DFT results

Task: estimate the PET-OMAD-S (machine-learned potential) result for the Zr-Ir-Au compound ZrIr₂Au (P4/mmm, No. 123) (-2% strain applied along the [001] axis).
Answer: energy relative to the unstrained cell 5.349 meV/atom and uniaxial stress, positive in tension -5.486 GPa

Task: estimate the PBEsol result for the Ti-Mo-Mn compound TiMoMn₄ (F4̄3m, No. 216) (+1.6% (001) biaxial strain, out-of-plane dimension fixed).
Answer: energy relative to the unstrained cell 10.47 meV/atom and mean in-plane stress, positive in tension 8.570 GPa

Q: What does TASK give for C₈H₈OS₂ (P1̄, No. 2) (biaxially strained by +1.5% in the (001) plane)?
A: The calculated smallest direct gap is 2.535 eV.

Q: What does PBEsol give for Ta₄Os₂NiPdSn₄ (I4̄, No. 82) (biaxially strained by -1.5% in the (001) plane) (remark: doubtful)?
A: The hole mass (harmonic mean over directions) is 0.460 m_e.

Q: What does r²SCAN give for GaAlNAs (P3m1, No. 156)?
A: The formation energy is -0.4 eV/atom.

Task: estimate the r²SCAN result for an isolated sheet of ZrS₂ (zirconium sulfide).
Answer: electron affinity 5.2 eV

Task: estimate the r²SCAN+rVV10 result for NbSnPtS₆ (niobium tin platinum sulfide) (P3m1, No. 156).
Answer: lattice constant a 3.532 Å, lattice constant c 17.11 Å, density 5.380 g/cm³, mean distance to the nearest neighbour 2.477 Å, shortest distance from S to its first shell of neighbours 2.385 Å and longest distance from S to its first shell of neighbours 2.538 Å

Task: estimate the r²SCAN result for the Ta-Ni compound TaNi₃ (Pm3̄m, No. 221).
Answer: density of states within about 0.2 eV of the Fermi level 1.910 states/eV per atom, mean Fermi velocity 1.398 10⁵ m/s, elastic constant C11 265.4 GPa, elastic constant C12 219.3 GPa and elastic constant C44 -0.12 GPa

Task: estimate the r²SCANh result for C₅H₁₀N₂Se₂ (C2/c, No. 15) (fixed C₅H₁₀N₂S₂ cell).
Answer: calculated smallest direct gap 3.610 eV

Task: estimate the HSE12s result for Hf₂ZrCrN₄ (hafnium zirconium chromium nitride) (Pmmm, No. 47).
Answer: longitudinal speed of sound in a polycrystal 6.925 km/s, transverse speed of sound in a polycrystal 4.181 km/s and elastic Debye temperature 616.1 K

Task: estimate the MACE-MPA-0 (machine-learned potential) result for Zr₄NiGaN₂ (zirconium nickel gallium nitride) (P6̄m2, No. 187) (biaxially strained by +0.75% in the (0001) plane).
Answer: volume 16 Å³/atom

Q: What does HSE06 give for the Eu-Pt-Al compound EuPtAl₂ (Cmcm, No. 63)?
A: The formation energy is -0.9 eV/atom.